Calculated properties

With DFT (PBEsol), we obtain for a (10-10) film of PdCrSb$_2$ (about 7 Å thick) a density of states within about 0.2 eV of the Fermi energy of 0.550 states/eV per atom, an electron spin polarization in an energy window around E$_F$ of 35.13 % and a largest on-site spin moment of 3.009 Bohr magnetons.
With PBE+D3(BJ), we obtain for a sheet of Sn$_3$S$_2$Se$_3$Te (#8) (1 layer) a density of states within about 0.2 eV of the Fermi energy of 0.163 states/eV per atom.
With DFT (PBEsol), we obtain for Ga$_2$B$_4$GeP$_5$ (#8) (close pair) (remark: doubtful) an energy change ΔE on forming the pair from isolated defects of -0.372 eV.
Calculations on the Ni$_3$Sn$_4$(001) surface (#12) (15.0 Å film) with DFT (PBEsol) yield a density of states within about 0.2 eV of the Fermi energy of 0.557 states/eV per atom.